[r2SCAN+D3(BJ)-ATM] Mg4STe3 [Pmn2_1], antimony-on-magnesium substitution (site 3 of 3), substituted fraction x = 1/16: total spin moment per cell = 1 μB, highest spin magnetic moment among all atomic sites = 0.400 μB
[DFT (PBEsol)] Sr2Pd3Au3Ga2 [C2/m] (remark: doubtful: the cell and its end members may not have kept one structure): enthalpy of mixing ΔH_mix from the P4/nmm end members SrAu3Ga and SrPd3Ga = -26.02 meV atom⁻¹
[HSE06 hybrid DFT] ilmenite-type magnesium metagermanate [R-3], lutetium-on-magnesium substitution, substituted fraction x = 1/8 (remark: doubtful: it includes the strain energy of another functional's geometry): substitution energy E_sub = 1.42 eV
[vdW-DF2] Li2ZrF6 [P-31m], (11-20) surface, 5.0 Å film (remark: doubtful: it includes the strain energy of another functional's geometry): specific surface energy = 0.65 J/m2
[PET-MAD-S 1.6 (machine-learned potential)] Ag3BiCsRb2Sb [R3m]: bulk modulus B0 = 17 GPa
[WC] Ge3Si7Sn4 [P1], neutral germanium-site vacancy (next to 3 Si and 1 Sn), relative to the pure elements, supercell of 28 atoms (remark: doubtful: it includes the strain energy of another functional's geometry): energy of formation = 0.72 eV
[HSE06 hybrid DFT] BaBiFS2 (101) surface [P4/nmm], 11.8 Å thick: specific surface energy = 0.44 J/m2
[HSE06 hybrid DFT] Al4P3As [P3m1], (11-20) surface, 7.8 Å film: ionisation energy = 6.22 eV